compound & space group & method & D(E) averaged from about 0.2 eV below to about 0.2 eV above EF [states/eV per atom] \\
\hline
antiperovskite Sc3AlC & Pm-3m & HISS & 0.085 \\
CrB-type SrSi & - & LAK & 0.260 \\